Simulation summary

| crystal | case | method | remark | initial-state chemical shift of the O 1s binding energy from its mean in the defect-free film [eV] | initial-state ΔBE(O 1s) vs. the same atom without the defect [eV] |
|---|---|---|---|---|---|
| InGaZnO4 quenched into the amorphous state at 270 K ps⁻¹ | O atom (bonded to 3 In and 1 Zn; 2.93 Å from the defect) at an O vacancy (charge 0; the missing O was bonded to 1 In, 1 Ga and 1 Zn; nearest metals Ga at 1.6 Å, In at 2.4 Å, Zn at 2.5 Å, Zn at 2.8 Å and In at 3.0 Å) | r2SCAN | not checked against measurements; a learned potential made the glass; it may ionize in a larger cell; with the core hole its sign may differ | 0.13 | 0.12 |